* alpha-UNa<sub>2</sub>O<sub>4</sub>, +1.5% shear strain between [010] and [100]: DFT-LDA hole effective mass (harmonic mean over directions) 3.508 m₀, strain energy 0.283 meV atom⁻¹, shear stress σ<sub>s</sub> 0.450 GPa
* In<sub>2</sub>Sc<sub>2</sub>YN<sub>5</sub> in C2/c: GGA-PBEsol (remark: doubtful) hole effective mass (harmonic mean over directions) 0.864 m₀
* SrB<sub>2</sub>O<sub>3</sub>F<sub>2</sub> in P31m: SCAN+rVV10 (remark: doubtful) hole effective mass (harmonic mean over directions) 1.749 m₀
* ZnCdMg<sub>2</sub>Te<sub>4</sub> in Cm, -1% uniaxial strain along [001]: GLLB-SC hole effective mass (harmonic mean over directions) 0.418 m₀
* B<sub>5</sub>PAs<sub>2</sub>Sb<sub>2</sub> in Imm2: r²SCAN hole effective mass (harmonic mean over directions) 0.221 m₀
* C<sub>12</sub>O<sub>12</sub>Ru<sub>4</sub>S<sub>4</sub> in I-43m, at 3 GPa: GLLB-SC (remark: doubtful) hole effective mass (harmonic mean over directions) 5.734 m₀
* GaAl4Sb2As3 in I-4m2: GGA-PBEsol hole effective mass (harmonic mean over directions) 0.178 m₀, isotropic shear modulus μ (Hill approximation) 34.80 GPa, VRH-averaged elastic modulus E 88.28 GPa, elastic constant C<sub>11</sub> 117.9 GPa, elastic constant C<sub>12</sub> 26.90 GPa
* dimorphite (As<sub>4</sub>S<sub>3</sub>), +0.5% biaxial strain in the (001) plane: SCAN hole effective mass (harmonic mean over directions) 1.795 m₀